DFT results

r²SCAN+rVV10 run on AgAuAl2Te4 (I-4) finished: 1D u_rms(Ag) at 0 K = 0.053 Å, 1D u_rms(Au) at 0 K = 0.051 Å, 1D u_rms(Al) at 0 K = 0.055 Å, 1D u_rms(Te) at 0 K = 0.042 Å